Simulation summary

| compound | space group | system | method | remark | result |
|---|---|---|---|---|---|
| gas-phase reaction TiCp(NMe2)3 → TiCp(NMe2)2 + NMe2 | - | - | r2SCAN-D4//PBE0-D3(BJ) | not checked against measurements | bond dissociation enthalpy, ΔH_298 270.5 kJ mol⁻¹ |
| O2* on Rh(111) | - | - | rev-vdW-DF2 | this method missed its lab check on binding energies; some starts fell apart, so it may be short-lived | G_ads (harmonic), 10 Pa, 200 °C -0.48 eV; G_ads (harmonic), 10 Pa, 300 °C -0.23 eV; G_ads (harmonic), 10 Pa, 400 °C 0.02 eV |
| amorphous Sn–Zn mixed oxide, Sn:Zn = 2:1 in at.% | - | - | r²SCAN | a learned potential made the glass; not checked against measurements | share of Zn atoms that are 3-coordinate 3 %; share of Zn atoms that are 4-coordinate 56 %; share of Zn atoms that are 5-coordinate 39 %; share of Zn atoms that are 6-coordinate 3 % |
| ZrPtSi | Pnma, No. 62 | r2SCAN structure, axes b < a < c | HSE06 + Boltzmann transport with a constant relaxation time | the same calculation in r2SCAN missed its lab check on Hall coefficients for a constant mean free path; its Fermi surface is small, so slight doping could change this greatly; the mean Hall coefficient's sign depends on the scattering that is assumed | ordinary Hall coefficient for B ∥ a and ωcτ ≪ 1 at 295 K (RH < 0 for electrons) -205 ×10⁻¹⁰ m³/C; weak-field ordinary Hall coefficient at 295 K with the magnetic field along the b axis 49.0 ×10⁻¹⁰ m³/C; ordinary part of the weak-field Hall coefficient at 295 K for H//c (RH < 0 if electron-like) 45.8 ×10⁻¹⁰ m³/C; low-field ordinary Hall constant at 295 K, averaged over field directions (positive if hole-like) -36.6 ×10⁻¹⁰ m³/C |
| polar dissociation of an isolated Se(SiH3)2 molecule to Se(SiH3)⁻ and SiH3⁺ by electron impact | - | - | PBE0-D3(BJ)//ωB97X-D3(BJ) | not checked against measurements | thermochemical threshold at 0 K 8.83 eV |
| gas-phase dissociation CF3C≡CH → CF3CC + H | - | parent molecule: 3,3,3-trifluoropropyne | r2SCAN-D4//ωB97X-D3(BJ) | not checked against measurements | bond dissociation energy (BDE) at 0 K 5.61 eV |
| the gas-phase reaction GaMe3(NMe3) → GaMe3 + NMe3 | - | - | PBE0-D3(BJ) | - | Ga-N bond distance to the departing ligand in the reactant complex 2.201 angstrom; cumulative Wiberg-Mayer bond order of the leaving ligand to the remaining fragment 0.37; inverse compliance constant of the breaking bond 68 N/m; sum of Bader atomic charges over the leaving ligand in the reactant 0.10 e; non-ZPE-corrected dissociation energy to fragments in their unrelaxed geometries 112 kJ mol⁻¹ |
| C2H4 on α-cristobalite SiO2(101) with 4.9 Si-CH3/nm² | - | coverage 0.61 per nm², intact | rev-vdW-DF2//r2SCAN+rVV10 | not checked against measurements | binding energy to the surface (negative if bound) -0.17 eV |
| molybdenum | Im-3m, No. 229 | pair of substitutional titanium (replacing molybdenum) and interstitial nitrogen atoms, 108-site supercell | PBEsol on rescaled r2SCAN geometries | not checked against measurements; the interaction reaches far, so further shells and periodic images may matter | binding energy (most stable structure identified, positive for attraction and negative for repulsion) 0.556 eV |
| amorphous InGaZnO4 with a low mass density of 5.24 g cm⁻³ | - | Zn atom (bonded to 4 O; 2.97 Å from the defect) at interstitial H (charge -1; as a hydroxyl; nearest metals Zn at 2.5 Å, Ga at 2.5 Å, In at 2.6 Å, In at 2.7 Å and Zn at 3.0 Å) | HSE06 on r2SCAN geometries | such values missed their lab check; a learned potential made the glass; metals trap two of the electrons, and in HSE06 such forms are almost never as stable as charge +1; includes a lasting rearrangement of the glass | ⁶⁷Zn quadrupolar coupling constant C_Q 30.6 MHz |
| isolated slab with 5 metal-atom layers built from bulk P21/c Hf0.5Zr0.5O2 in the (-111) orientation | - | Hf and Zr in alternate planes, with 4 H2O taken up on each face per 44 Å² cell | r2SCAN+rVV10 | not checked against measurements; some molecules are loosely bound and turn easily; sensitive to the arrangement of H | magnitude of the vacuum-level offset between the two faces 0.03 eV; IP − IP_bare (each from the bulk valence band edge and averaged over both faces) -1.65 eV |
| aluminum | Fm-3m, No. 225 | interstitial H at the dislocation whose line lies at 60° to its 1/2⟨110⟩ Burgers vector, Burgers vector 1/2⟨110⟩, line along ⟨110⟩, glide plane (111), one defect per 8.5 Å of line | GGA-PBEsol | the same calculation in r2SCAN missed its lab check | binding energy to the dislocation (positive = attractive) 0.18 eV |